Simulation summary

We ran HSE06 on r2SCAN geometries on an In atom (bonded to 6 O; 3.19 Å from the defect) at an O vacancy holding one H (charge -1; as H on metal; the missing O was bonded to 2 Ga and 1 Zn; nearest metals Zn at 1.4 Å, Ga at 1.4 Å, Ga at 2.0 Å, Zn at 3.4 Å and Zn at 3.7 Å) in a-InGaZnO4 model prepared by cooling at 3 K/ps (remark: such values missed their lab check, which had only other elements; a learned potential made the glass; it may ionize in a larger cell; metals trap two of the electrons, and in HSE06 such forms are almost never as stable as charge +1) and found that its quadrupole coupling C_Q of ¹¹⁵In is -134 MHz.